At the rMS-RPBEl level, a (100)-oriented CrIr surface (space group Pmma, no. 51) (film 6.3 angstroms in thickness) (remark: doubtful) shows a magnetization M of 0.45 μB per atom.
According to r2SCAN, the (010) surface of AgCuAl (space group P21/m) (11.0 Å film) (remark: doubtful) has a work function Φ of 4.73 eV.
According to SCAN, MgHgTe₂ (space group P3m1, no. 156) (remark: doubtful: the gap is so narrow that the bands may be inverted) has a hole eff. mass (directional harmonic avg.) of 0.092 mₑ.
At the vdW-DF-cx level, a neutral Ru vacancy in Ca₂RuAgO₆ (space group R3, no. 146) (relative to the pure elements, supercell of 40 atoms) (remark: doubtful: it includes the strain energy of another functional's geometry) shows an E_form of 6.60 eV.